First-principles data

ThNiBN [P4/nmm] / DFT (r2SCAN) / mean atomic volume: 12.6 Å³ per atom
AgMgF5 [#11] / DFT (r2SCAN) / magnetic moment per atom: 0.00 μB per atom
CsFeHgAs [#129] / DFT (r2SCAN) / calculated density: 6.71 g cm⁻³ / formation energy with respect to competing phases: 4 meV/atom / cohesive energy (E_coh): 2.52 eV per atom / total DOS at the Fermi energy: 0.49 per eV per atom
Ra2CrWO6 [#139] / r2SCAN+U / maximum local magnetic moment: 3.07 μB / net magnetization: 0.00 T / energetic preference for ferromagnetism over the lowest-lying alternative ordering: -16 meV per magnetic atom
BaMg3Se4 [#164] / DFT (r2SCAN) / mean atomic volume: 23.9 Å³ per atom
TiVB4 [#71] / DFT (r2SCAN) / formation energy: -0.94 eV per atom
AlNbMoO7 [#146] / DFT (r2SCAN) / formation energy: -2.65 eV per atom
Na2Zn4O5 [#12] / DFT (r2SCAN) / magnetic moment per atom: 0.00 μB per atom